Task: estimate the DFT (r2SCAN) result for ZrNbRh₆ (#194).
Answer: average partial charge on zirconium by Bader partitioning 1.75 e, average partial charge on niobium by Bader partitioning 1.47 e and average partial charge on rhodium by Bader partitioning -0.54 e

Task: estimate the DFT (r2SCAN) result for YBiSn₂O₇ (#74).
Answer: elastic tensor component C44 84.2 GPa, elastic tensor component C55 89.5 GPa and elastic tensor component C66 96.1 GPa

Q: What does DFT (r2SCAN) give for Sc₃ZnN (#63)?
A: The Sc 3d electron count per atom (filled states) is 1.8, the occupied Sc 3d band centre relative to EF is -1.76 eV, the Zn 3d electron count per atom (filled states) is 9.9, the occupied Zn 3d band centre relative to EF is -7.04 eV, the N 2p electron count per atom (filled states) is 4.3 and the occupied N 2p band centre relative to EF is -4.04 eV.

Task: estimate the r2SCAN+rVV10 shifted to the HSE06 gap result for HfGeS4 (Cmc21).
Answer: index of refraction along a at a wavelength of 589 nm 3.02, index of refraction for b-polarized light (589 nm) 2.85 and n (E ∥ c, λ = 589 nm) 3.20